[r²SCAN] Ce2Mo2C3 (C2/m), (001) surface, ending in C over Ce: work function Φ = 2.21 eV
[r²SCAN] Y-Ni-Cu compound Y4Ni3Cu (#25), (001) surface plane, outermost layer Y, subsurface Cu: work function Φ = 2.81 eV
[r²SCAN] CaV4O10 (calcium vanadium oxide) (#39), (102) surface plane, outermost layer O, subsurface O, O, V, V, a half-occupied layer of O and O: work function Φ = 5.74 eV
[r²SCAN] CaYCu4Si4 (calcium yttrium copper silicide) (#123), (001) surface plane, outermost layer Si, subsurface 2 Cu, Si and Y: work function Φ = 4.80 eV
[r²SCAN] Sc-Zr-Cu compound Sc3ZrCu4 (#123), (001) surface plane, outermost layer Cu, subsurface Sc, Cu, Sc, Cu and Zr: work function Φ = 4.25 eV
[r²SCAN] TbAg2Si2 (terbium silver silicide) (#139), (112) surface plane, outermost layer Si, subsurface TbAg2: work function Φ = 4.36 eV
[r²SCAN] YPd2Si2 (yttrium palladium silicide) (#139), (103) surface plane, outermost layer Pd, subsurface Si: work function Φ = 4.12 eV
[r²SCAN] Cu3Au-type VIr3(100) surface, outermost layer VIr, subsurface 2 Ir: work function Φ = 5.15 eV